Computed values

compound	symmetry	case	method	remark	result
GaPd6Te	P4/mmm	-	DFT (LDA)	-	electronic DOS in a window of about ±0.2 eV centered on the Fermi energy 0.578 states/eV per atom
Co2OS	Pmmn	-	DFT (r2SCAN)	doubtful: a missing or small moment may come from starting with too little spin, or none	electronic DOS in a window of about ±0.2 eV centered on the Fermi energy 0.585 states/eV per atom
Co2NbSi	Fm-3m	-	DFT (r2SCAN)	-	electronic DOS in a window of about ±0.2 eV centered on the Fermi energy 0.346 states/eV per atom; ⟨vF⟩ 4.390 10⁵ m/s; spin polarisation of the electronic states near the Fermi level 77.09 %; maximum local spin moment 1.396 Bohr magnetons
Si2Sr3Zn4	C2/m	+2.25% biaxial strain in the (001) plane, other dimensions held	DFT (PBEsol)	-	electronic DOS in a window of about ±0.2 eV centered on the Fermi energy 0.440 states/eV per atom; elastic strain energy 8.504 meV atom⁻¹; half-trace of the in-plane stress tensor (compression negative) 2.622 GPa